Calculations on a free-standing (100) slab of monoclinic (P21/c) ZrO2 with 6 cation layers (2 O replaced by NH on each surface per 28 Å² cell) with r²SCAN+rVV10 (remark: not checked against measurements) yield a mean bond length in cation layer 1 (counted from the surface, mean of both faces) of 2.127 Å, a mean bond length in cation layer 2 (counted from the surface, mean of both faces) of 2.149 Å and a mean bond length in cation layer 3 (counted from the surface, mean of both faces) of 2.145 Å.
With r²SCAN+rVV10, we obtain for a freestanding (011)-oriented HfO2 thin film 8 cation layers thick, cut from the ferroelectric orthorhombic Pca2_1 phase (bulk polarization along c, 1×2 supercell, F⁻ bound to the positive termination and F in place of O on the negative one, 1 of each per 74 Å² cell) (remark: not checked against measurements) a mean bond length in cation layer 1 (counted from the polarization's positive face) of 2.089 Å, a mean bond length in cation layer 2 (counted from the polarization's positive face) of 2.134 Å, a mean bond length in cation layer 3 (counted from the polarization's positive face) of 2.113 Å, a mean bond length in cation layer 4 (counted from the polarization's positive face) of 2.126 Å, a mean bond length in cation layer 5 (counted from the polarization's positive face) of 2.118 Å and a mean bond length in cation layer 6 (counted from the polarization's positive face) of 2.116 Å.
With r²SCAN+rVV10, we obtain for a free-standing Hf0.5Zr0.5O2 slab (parent phase: tetragonal P42/nmc, orientation: (112), cation layers: 8) (hkl for a 3.6 × 3.6 × 5.2 Å cell, Hf/Zr planes alternating, 1 × (O → 2 Cl) per face per 37 Å²) (remark: not checked against measurements; the film left that phase as it relaxed, and what it became depends on the search) a mean bond length in cation layer 1 (counted from the surface, mean of both faces) of 2.164 Å, a mean bond length in cation layer 2 (counted from the surface, mean of both faces) of 2.125 Å, a mean bond length in cation layer 3 (counted from the surface, mean of both faces) of 2.136 Å and a mean bond length in cation layer 4 (counted from the surface, mean of both faces) of 2.134 Å.